Calculated properties

According to RPBE//rev-vdW-DF2, SiH₄ adsorbed on the Mo(110) surface precovered with 10.7 × 10^14 O atoms/cm² (cell cross-section 1.12 nm^2) (remark: the same calculation in rev-vdW-DF2 missed its lab check on clean surfaces; an adsorbed state may be short-lived; it may split as it lands; the layer has a lower arrangement that the search missed; it binds differently on the clean surface) has a change in E_ads with respect to the pristine surface (positive = less strongly bound) of 1.72 eV.